Task: estimate the AM05 result for LiPdGa2 [Pm-3m].
Answer: density of states within about 0.4 eV of the Fermi level 0.309 states/eV per atom

Task: estimate the DFT (PBEsol) result for HfNb2TiO8 [Pm].
Answer: density of states within about 0.4 eV of the Fermi level 0.456 states/eV per atom

Q: What does DFT (PBE) give for WVC2 [P3m1]?
A: The density of states within about 0.4 eV of the Fermi level is 0.539 states/eV per atom.

Task: estimate the DFT (PBEsol) result for Ti2GeSi3 [Aem2] (on the lattice of W2GeSi3).
Answer: density of states within about 0.4 eV of the Fermi level 0.766 states/eV per atom